| Crystal | Symmetry | Functional | Remark | Result |
|---|---|---|---|---|
| Sr2CoSi2O7 | P-421m | the RPA on the spins' coupling (on r2SCAN+U's orbitals) | too small to rank the orders | E<sub>AFM</sub> − E<sub>FM</sub> (RPA) -1 meV per magnetic atom |
| Li2SnCl6 | P-31m | DFT-HSE06 | - | calculated minimum direct band gap 3.50 eV |